| compound | space group | system | method | result |
|---|---|---|---|---|
| α-BaCu4S3 | - | - | r²SCAN | mass per unit volume 5.54 g/cm3; energy relative to the most stable decomposition products 10 meV per atom; cohesion energy 4.10 eV atom⁻¹ |
| LiNi2Ir | Cmmm | - | r²SCAN | bulk modulus 188 GPa |
| Fe8Co2Ga | C2/m | (201) surface plane | r²SCAN | electron work function 4.11 eV |
| LiGaSi2O6 | C2/c | - | the RPA on formation and cohesion (on r²SCAN's orbitals) | RPA atomization energy per atom 5.54 eV atom⁻¹; ACFDT-RPA formation energy -2.76 eV atom⁻¹ |
| NaGeBO4 | I-4 | - | r²SCAN | mass per unit volume 3.55 g/cm3; energy relative to the most stable decomposition products 6 meV per atom; cohesion energy 5.40 eV atom⁻¹ |
| BaBeSiO4 | Cm | - | r²SCAN | magnetization M 0.00 Bohr magnetons per atom |
| Cu2CoTeO6 | I212121 | - | r²SCAN+DMFT at 600 K, paramagnetic | largest single-axis instantaneous local moment from dynamical mean-field theory 2.88 μB; largest long-lived local moment along one axis in paramagnetic DMFT 2.85 μB; paramagnetic DFT+DMFT gap 2.91 eV |
| Cs2ZnTe2 | Ibam | - | r²SCAN+rVV10 | magnetization M 0.00 Bohr magnetons per atom |